Simulation summary

With r2SCAN+rVV10, we obtain for the (01-12) surface of MgSiF6 in R-3 an ionization potential (IP) of 10.2 eV.

With r2SCAN, we obtain for the (100) surface of BaSc2S4 in Pnma an ionization potential (IP) of 3.7 eV.

Calculations on the (100) surface of SrGaSbO5 in C2/c with r2SCAN yield an ionization potential (IP) of 6.0 eV.

With r2SCAN+rVV10, we obtain for the (110) surface of Sr2TeS in P4/mmm an ionization potential (IP) of 4.9 eV.

Calculations on the (10-10) surface of Mg2Sn3O8 in P6_3mc with r2SCAN yield an ionization potential (IP) of 7.1 eV.

Calculations on the (11-20) surface of Cs4MgF6 in R-3c with r2SCAN+rVV10 yield an ionization potential (IP) of 5.8 eV.

Calculations on the (0001) surface of NiGeTeO6 in P312 with r2SCAN yield an ionization potential (IP) of 6.8 eV.

With r2SCAN, we obtain for the (100) surface of Mg2SiSe4 in Pnma an ionization potential (IP) of 6.3 eV.

Calculations on the (10-14) surface of CaGa2As2 in R-3m with r2SCAN yield an ionization potential (IP) of 3.4 eV.

Calculations on the (010) surface of SrZnFe(PO4)2 in P-1 with r2SCAN yield an ionization potential (IP) of 4.4 eV.

Calculations on the (100) surface of MgHg3Se4 in P-43m with r2SCAN+rVV10 yield an ionization potential (IP) of 5.8 eV.

With r2SCAN, we obtain for the (001) surface of CuIn3Sb2Te2 in P-4m2 an ionization potential (IP) of 5.4 eV.

With r2SCAN, we obtain for the (10-14) surface of NaTbO2 in R-3m (remark: 4f levels left out) an ionization potential (IP) of 4.6 eV.

With r2SCAN, we obtain for the (001) surface of Mg2BN2Cl in C2/c an ionization potential (IP) of 6.0 eV.

Calculations on the (100) surface of CuScS2 in Pnma with r2SCAN yield an ionization potential (IP) of 5.9 eV.

Calculations on the (001) surface of tetragonal barium molybdate(VI) with r2SCAN yield an ionization potential (IP) of 7.1 eV.